DFT results

We ran r²SCAN on NaRbSeO4 (I-4) and found that its volume is 21.7 Å³/atom.
When Ba5Bi2O2 (P4/mmm) is calculated with GGA-PBEsol, the volume is 33.1 Å³/atom.